Calculated properties

Task: estimate the harmonic transition-state theory on rev-vdW-DF2 result for the reaction Me-amd* + O* → CH3NC(CH3)NCH2* + OH* on Ru(10-15) (Me-amd: N,N'-dimethylacetamidinate) (remark: this method missed its lab check on barriers).
Answer: base-10 logarithm of the per-site forward rate constant in s⁻¹ at 200 °C and unit coverages -3.4, base-10 logarithm of the per-site forward rate constant in s⁻¹ at 300 °C and unit coverages -0.7, base-10 logarithm of the per-site forward rate constant in s⁻¹ at 400 °C and unit coverages 1.3 and log₁₀(k_−1/s⁻¹), reverse step, per site with θ = 1 for each reacting adsorbate, T = 300 °C 0.9

Q: What does harmonic transition-state theory on rev-vdW-DF2 give for the reaction MoHOF3* + H* → MoOF3* + H2* on Mo(110) (remark: this method missed its lab check on barriers; only an estimate, as no saddle converged)?
A: The base-10 logarithm of the per-site forward rate constant in s⁻¹ at 200 °C and unit coverages is 4.5, the base-10 logarithm of the per-site forward rate constant in s⁻¹ at 300 °C and unit coverages is 6.1, the base-10 logarithm of the per-site forward rate constant in s⁻¹ at 400 °C and unit coverages is 7.3 and the log₁₀(k_−1/s⁻¹), reverse step, per site with θ = 1 for each reacting adsorbate, T = 300 °C is 8.1.